Simulation summary

Q: What does r²SCAN+SOC give for conduction-band electrons in Mg2BN2Br (space group C2/c, no. 15)?
A: The Seebeck coefficient α for a doping density of 1e+18/cm³ at 900 K is -503 μV/K, the Seebeck coefficient α for a doping density of 1e+19/cm³ at 900 K is -307 μV/K and the Seebeck coefficient α for a doping density of 1e+20/cm³ at 900 K is -132 μV/K.

Task: estimate the r²SCAN+SOC result for free holes in HoKS2 (space group R-3m, no. 166).
Answer: Seebeck coefficient α for a doping density of 1e+18/cm³ at 900 K 706 μV/K, Seebeck coefficient α for a doping density of 1e+19/cm³ at 900 K 509 μV/K, Seebeck coefficient α for a doping density of 1e+20/cm³ at 900 K 316 μV/K and Seebeck coefficient α for a doping density of 1e+21/cm³ at 900 K 153 μV/K

Task: estimate the r²SCAN+SOC result for conduction-band electrons in BiSrLi (space group Pnma, no. 62) (remark: The undoped crystal's own electrons and holes change the coefficient by 10 μV/K or more up to 10¹⁸ per cm³ at 600 K and up to 10¹⁹ at 900 K, and the second set's often at heavier doping and lower temperature too. Those values hang on the gap, and on giving electrons and holes the same relaxation time. r2SCAN usually makes a gap too narrow. HSE06 gives these bands a gap of 0.50 eV).
Answer: Seebeck coefficient α for a doping density of 1e+18/cm³ at 900 K -7 μV/K, Seebeck coefficient α for a doping density of 1e+19/cm³ at 900 K -317 μV/K, Seebeck coefficient α for a doping density of 1e+20/cm³ at 900 K -269 μV/K and Seebeck coefficient α for a doping density of 1e+21/cm³ at 900 K -105 μV/K

Q: What does r²SCAN+SOC give for conduction-band electrons in BiAgOS (space group P4/nmm, no. 129) (remark: The undoped crystal's own electrons and holes change the coefficient by 10 μV/K or more up to 10¹⁸ per cm³ at 900 K, and the second set's often at heavier doping and lower temperature too. Those values hang on the gap, and on giving electrons and holes the same relaxation time. r2SCAN usually makes a gap too narrow. HSE06 gives these bands a gap of 1.12 eV)?
A: The Seebeck coefficient α for a doping density of 1e+18/cm³ at 900 K is -258 μV/K, the Seebeck coefficient α for a doping density of 1e+19/cm³ at 900 K is -298 μV/K and the Seebeck coefficient α for a doping density of 1e+20/cm³ at 900 K is -146 μV/K.

Task: estimate the r²SCAN+SOC result for holes in ZrPdSi (space group Pnma) (remark: The undoped crystal's own electrons and holes change the coefficient by 10 μV/K or more up to 10²¹ per cm³ at 300 K, up to 10²¹ at 600 K and up to 10²¹ at 900 K, and the second set's often at heavier doping and lower temperature too. Those values, of which some even have their sign reversed, hang on the overlap, and on giving electrons and holes the same relaxation time. HSE06 gives these bands no gap).
Answer: Seebeck coefficient α for a doping density of 1e+18/cm³ at 900 K -17 μV/K, Seebeck coefficient α for a doping density of 1e+19/cm³ at 900 K -16 μV/K, Seebeck coefficient α for a doping density of 1e+20/cm³ at 900 K -8 μV/K and Seebeck coefficient α for a doping density of 1e+21/cm³ at 900 K 53 μV/K

Task: estimate the r²SCAN+SOC result for conduction-band electrons in AgTbSe2 (space group I4_1md, no. 109) (remark: The undoped crystal's own electrons and holes change the coefficient by 10 μV/K or more up to 10¹⁸ per cm³ at 900 K, and the second set's often at heavier doping and lower temperature too. Those values hang on the gap, and on giving electrons and holes the same relaxation time. r2SCAN usually makes a gap too narrow. In the DFT code and without spin-orbit coupling, HSE06 gives these bands a gap of 1.43 eV).
Answer: Seebeck coefficient α for a doping density of 1e+18/cm³ at 900 K -486 μV/K, Seebeck coefficient α for a doping density of 1e+19/cm³ at 900 K -319 μV/K, Seebeck coefficient α for a doping density of 1e+20/cm³ at 900 K -189 μV/K and Seebeck coefficient α for a doping density of 1e+21/cm³ at 900 K -138 μV/K

Q: What does HSE06+SOC give for free holes in Ga2Ag2TeS3 (space group C2, no. 5)?
A: The Seebeck coefficient α for a doping density of 1e+18/cm³ at 900 K is 765 μV/K, the Seebeck coefficient α for a doping density of 1e+19/cm³ at 900 K is 567 μV/K, the Seebeck coefficient α for a doping density of 1e+20/cm³ at 900 K is 371 μV/K and the Seebeck coefficient α for a doping density of 1e+21/cm³ at 900 K is 188 μV/K.

Q: What does DFT-HSE06 give for electrons in DyBi2O4Cl (space group P4/mmm)?
A: The Seebeck coefficient α for a doping density of 1e+18/cm³ at 900 K is -480 μV/K, the Seebeck coefficient α for a doping density of 1e+19/cm³ at 900 K is -286 μV/K and the Seebeck coefficient α for a doping density of 1e+20/cm³ at 900 K is -117 μV/K.

Q: What does HSE06+SOC give for free holes in Ga3YSrO7 (space group Cmm2, no. 35)?
A: The Seebeck coefficient α for a doping density of 1e+18/cm³ at 900 K is 824 μV/K, the Seebeck coefficient α for a doping density of 1e+19/cm³ at 900 K is 625 μV/K, the Seebeck coefficient α for a doping density of 1e+20/cm³ at 900 K is 427 μV/K and the Seebeck coefficient α for a doping density of 1e+21/cm³ at 900 K is 230 μV/K.

Q: What does r²SCAN+SOC give for conduction-band electrons in AlNaSi (space group P4/nmm, no. 129) (remark: The undoped crystal's own electrons and holes change the coefficient by 10 μV/K or more up to 10²⁰ per cm³ at 300 K, up to 10²⁰ at 600 K and up to 10²⁰ at 900 K, and the second set's often at heavier doping and lower temperature too. Those values, of which some even have their sign reversed, hang on the overlap, and on giving electrons and holes the same relaxation time. r2SCAN can close a real gap. HSE06 gives these bands no gap)?
A: The Seebeck coefficient α for a doping density of 1e+18/cm³ at 900 K is 55 μV/K, the Seebeck coefficient α for a doping density of 1e+19/cm³ at 900 K is 54 μV/K, the Seebeck coefficient α for a doping density of 1e+20/cm³ at 900 K is 47 μV/K and the Seebeck coefficient α for a doping density of 1e+21/cm³ at 900 K is -60 μV/K.

Task: estimate the HSE06+SOC result for conduction-band electrons in Rb3CO3F (space group R-3c, no. 167).
Answer: Seebeck coefficient α for a doping density of 1e+18/cm³ at 900 K -551 μV/K, Seebeck coefficient α for a doping density of 1e+19/cm³ at 900 K -354 μV/K and Seebeck coefficient α for a doping density of 1e+20/cm³ at 900 K -169 μV/K

Task: estimate the r²SCAN+SOC result for electrons in Cu3TaTe4 (space group P-43m) (remark: The undoped crystal's own electrons and holes change the coefficient by 10 μV/K or more up to 10¹⁸ per cm³ at 900 K, and the second set's often at heavier doping and lower temperature too. Those values hang on the gap, and on giving electrons and holes the same relaxation time. r2SCAN usually makes a gap too narrow. HSE06 gives these bands a gap of 1.58 eV).
Answer: Seebeck coefficient α for a doping density of 1e+18/cm³ at 900 K -658 μV/K, Seebeck coefficient α for a doping density of 1e+19/cm³ at 900 K -537 μV/K, Seebeck coefficient α for a doping density of 1e+20/cm³ at 900 K -340 μV/K and Seebeck coefficient α for a doping density of 1e+21/cm³ at 900 K -150 μV/K

Task: estimate the HSE06+SOC result for free holes in B6O (space group R-3m, no. 166).
Answer: Seebeck coefficient α for a doping density of 1e+18/cm³ at 900 K 690 μV/K, Seebeck coefficient α for a doping density of 1e+19/cm³ at 900 K 492 μV/K, Seebeck coefficient α for a doping density of 1e+20/cm³ at 900 K 300 μV/K and Seebeck coefficient α for a doping density of 1e+21/cm³ at 900 K 143 μV/K

Task: estimate the HSE06+SOC result for electrons in Rb3TlO3 (space group P21/c).
Answer: Seebeck coefficient α for a doping density of 1e+18/cm³ at 900 K -538 μV/K, Seebeck coefficient α for a doping density of 1e+19/cm³ at 900 K -341 μV/K and Seebeck coefficient α for a doping density of 1e+20/cm³ at 900 K -158 μV/K

Task: estimate the r²SCAN+SOC result for conduction-band electrons in Al3YC3 (space group P6_3/mmc, no. 194) (remark: The undoped crystal's own electrons and holes change the coefficient by 10 μV/K or more up to 10¹⁸ per cm³ at 300 K, up to 10¹⁹ at 600 K and up to 10²⁰ at 900 K, and the second set's often at heavier doping and lower temperature too. Those values hang on the gap, and on giving electrons and holes the same relaxation time. r2SCAN usually makes a gap too narrow. HSE06 gives these bands a gap of 0.60 eV).
Answer: Seebeck coefficient α for a doping density of 1e+18/cm³ at 900 K -97 μV/K, Seebeck coefficient α for a doping density of 1e+19/cm³ at 900 K -146 μV/K, Seebeck coefficient α for a doping density of 1e+20/cm³ at 900 K -219 μV/K and Seebeck coefficient α for a doping density of 1e+21/cm³ at 900 K -87 μV/K

Task: estimate the r²SCAN+SOC result for holes in CaCu4As2 (space group R-3m) (remark: The undoped crystal's own electrons and holes change the coefficient by 10 μV/K or more up to 10²¹ per cm³ at 300 K, up to 10²¹ at 600 K and up to 10²¹ at 900 K, and the second set's often at heavier doping and lower temperature too. Those values, of which some even have their sign reversed, hang on the overlap, and on giving electrons and holes the same relaxation time. r2SCAN can close a real gap. HSE06 gives these bands no gap).
Answer: Seebeck coefficient α for a doping density of 1e+18/cm³ at 900 K -22 μV/K, Seebeck coefficient α for a doping density of 1e+19/cm³ at 900 K -22 μV/K, Seebeck coefficient α for a doping density of 1e+20/cm³ at 900 K -22 μV/K and Seebeck coefficient α for a doping density of 1e+21/cm³ at 900 K -20 μV/K